Calculated properties

Task: estimate the DFT-LDA result for a neutral native Sn interstitial (Sn_i) in SnPbMg2S4 [P2/m] (32 atoms per supercell).
Answer: computed energy separation between the highest filled and lowest empty states 0.141 eV

Q: What does HSE06 hybrid DFT give for Hg substituting for Ag in NaAgC2N2 [R-3m] (1 in 4)?
A: The computed energy separation between the highest filled and lowest empty states is 0.000 eV.

Q: What does HSE06 hybrid DFT give for a neutral native Sn interstitial (Sn_i) in SnPb3S4 [R-3m] (32 atoms per supercell)?
A: The computed energy separation between the highest filled and lowest empty states is 0.074 eV, the total magnetic moment per cell is 0.007 μB and the largest local magnetic moment (spin contribution) is 0.001 μB.

Q: What does HSE06 hybrid DFT give for a Ga atom occupying a Mn lattice site (GaMn) in MnKF3 [I4/mcm] (substituted fraction x = 1/8)?
A: The computed energy separation between the highest filled and lowest empty states is 1.514 eV, the total magnetic moment per cell is 4 μB and the largest local magnetic moment (spin contribution) is 4.428 μB.

Q: What does HSEsol+SOC give for a neutral Au antisite on the As site (AuAs) in AuK2Cs3As2 [R-3m] (32 atoms per supercell)?
A: The computed energy separation between the highest filled and lowest empty states is 0.608 eV.

Q: What does DD-r²SCANH give for a Sr atom occupying a La lattice site (SrLa) in LuLaCs2S4 [P-3m1] (substituted fraction x = 1/4)?
A: The computed energy separation between the highest filled and lowest empty states is 0.000 eV.

Task: estimate the HSE06 hybrid DFT result for a neutral Sb antisite on the Ga site (SbGa) (site 4 of 7) in Ga7As3Sb4 [Cm] (42 atoms per supercell).
Answer: computed energy separation between the highest filled and lowest empty states 0.000 eV, total magnetic moment per cell 0.000 μB and largest local magnetic moment (spin contribution) 0.000 μB

Task: estimate the SCAN+rVV10 result for tetragonal InTe [I4/mcm].
Answer: computed energy separation between the highest filled and lowest empty states 0.000 eV

Task: estimate the DFT (PBEsol) result for a neutral P vacancy (VP) (site 2 of 2) in PtCaP [Pmc21] (24 atoms per supercell).
Answer: computed energy separation between the highest filled and lowest empty states 0.000 eV

Q: What does HSE06 hybrid DFT give for a neutral Ga-on-Sb antisite (site 2 of 3) in Ga7P2As2Sb3 [Cm] (28-atom cell)?
A: The computed energy separation between the highest filled and lowest empty states is 0.000 eV.

Q: What does DFT (PBEsol) give for a Cl atom occupying an O lattice site (ClO) in alpha-PbO2 [Pbcn] (substituted fraction x = 1/16)?
A: The computed energy separation between the highest filled and lowest empty states is 0.000 eV.

Q: What does DFT-LDA give for a Te atom occupying a Cl lattice site (TeCl) (site 6 of 6) in AlICl6 [P21] (substituted fraction x = 1/24)?
A: The computed energy separation between the highest filled and lowest empty states is 0.456 eV.

Task: estimate the SOGGA11-X result for a neutral In vacancy (VIn) (site 2 of 2) in In2YKCl6 [R3] (30 atoms per supercell).
Answer: computed energy separation between the highest filled and lowest empty states 2.780 eV, total magnetic moment per cell 1 μB and largest local magnetic moment (spin contribution) 0.489 μB

Task: estimate the HISS result for a neutral H vacancy (VH) in CaH2O2 [P-3m1] (45 atoms per supercell).
Answer: computed energy separation between the highest filled and lowest empty states 4.475 eV, total magnetic moment per cell 1 μB and largest local magnetic moment (spin contribution) 0.910 μB

Q: What does HSE06 hybrid DFT give for In substituting for Se in PdSe2O5 [C2/c] (1 in 8)?
A: The computed energy separation between the highest filled and lowest empty states is 1.504 eV, the total magnetic moment per cell is 1 μB and the largest local magnetic moment (spin contribution) is 0.530 μB.

Q: What does HSE06 hybrid DFT give for a P atom occupying an O lattice site (PO) (site 15 of 15) in Al10Ge2O19 [Cmc21] (substituted fraction x = 1/38) (remark: doubtful: two programs disagree under PBEsol)?
A: The computed energy separation between the highest filled and lowest empty states is 1.680 eV and the total magnetic moment per cell is 1 μB.

Q: What does B3LYP give for a Sn atom occupying an As lattice site (SnAs) (site 3 of 3) in Al4Ga2P3As3 [Pm] (substituted fraction x = 1/6)?
A: The computed energy separation between the highest filled and lowest empty states is 0.000 eV.

Q: What does DD-r²SCANH give for a Pd atom occupying a vanadium lattice site (Pd_V) in VTaO5 [Pnma] (substituted fraction x = 1/4) (remark: doubtful: the moment doesn't fit the electron count, so bands are partly filled on this k-mesh)?
A: The computed energy separation between the highest filled and lowest empty states is 0.000 eV, the total magnetic moment per cell is 2 μB and the largest local magnetic moment (spin contribution) is 0.770 μB.

Q: What does optB86b-vdW give for a neutral native Cl interstitial (Cl_i) in SnClBr [Pnma] (24 atoms per supercell)?
A: The computed energy separation between the highest filled and lowest empty states is 0.000 eV.

Task: estimate the r²SCAN+D3(BJ)-ATM result for an Al atom occupying a Ge lattice site (AlGe) (site 1 of 6) in SnGe11 [P-4m2] (substituted fraction x = 1/44).
Answer: computed energy separation between the highest filled and lowest empty states 0.000 eV

Q: What does HSE06 hybrid DFT give for a Zn atom occupying a Cu lattice site (ZnCu) in SnCuSb [F-43m] (substituted fraction x = 1/8)?
A: The computed energy separation between the highest filled and lowest empty states is 0.000 eV.

Q: What does SOGGA11 give for Al3Ga5N7P [P3m1]?
A: The computed energy separation between the highest filled and lowest empty states is 0.000 eV.

Q: What does r2SCAN meta-GGA give for a Si atom occupying a N lattice site (SiN) (site 2 of 4) in GaIn3N4 [P3m1] (substituted fraction x = 1/16)?
A: The computed energy separation between the highest filled and lowest empty states is 0.000 eV.

Q: What does DD-RSH-CAM give for a Cd atom occupying an Al lattice site (CdAl) in Al2In2ScN5 [Imm2] (substituted fraction x = 1/10)?
A: The computed energy separation between the highest filled and lowest empty states is 1.771 eV, the total magnetic moment per cell is 1 μB and the largest local magnetic moment (spin contribution) is 0.612 μB.